Computed values

formula  space group  case  theory  remark  enthalpy difference with respect to the P4/mmm structure [meV/atom]
Mg2ZrTiO6  I4mm  5 GPa  SCAN  doubtful: it includes the strain energy of another functional's geometry  -272.2
Ba2ZrSnO6  Fm-3m  8 GPa  r²SCAN  -  -8.25
CoPd3  Pm-3m  4 GPa  EAM (force field)  -  -52.45
ScAlN2  Pna21  at 9 GPa  PW91  doubtful: it includes the strain energy of another functional's geometry  26.16